With DFT-r2SCAN, we obtain for rhombohedral PbGeF₆ [R-3] an effective mass of electrons of 0.77 m0. Calculations on monoclinic CePb₂KSe₄ [P2/m] with r2SCAN+rVV10 yield an effective mass of electrons of 8.60 m0. Calculations on monoclinic Ir₃Ba₂O₈ [C2/m] with DFT-r2SCAN yield an effective mass of electrons of 5.30 m0. With r2SCAN+U, we obtain for triclinic Mn₃OF₆ [P1] an effective mass of electrons of 19.00 m0. Calculations on Ca3AsP [C2/c] with r2SCAN+rVV10 yield an effective mass of electrons of 0.39 m0. With DFT-r2SCAN, we obtain for trigonal ZnMg₂O₃ [P-3m1] an effective mass of electrons of 0.35 m0. Calculations on RbTlCa2F6 [Fm-3m] with DFT-r2SCAN yield an effective mass of electrons of 0.80 m0. With r2SCAN+U, we obtain for Na3Ni2FeO6 [C2/m] an effective mass of electrons of 3.50 m0. Calculations on triclinic Fe₂LiRbCl₆ [P1] with r2SCAN+U+rVV10 yield an effective mass of electrons of 40.00 m0. Calculations on orthorhombic KAsO₃ [P2₁2₁2₁] with DFT-r2SCAN yield an effective mass of electrons of 0.61 m0. With DFT-r2SCAN, we obtain for cubic ZnBaLiKF₆ [F-43m] an effective mass of electrons of 0.60 m0. With DFT-r2SCAN, we obtain for monoclinic Tb₂SmPmN₄ [P2/m] an effective mass of electrons of 0.16 m0.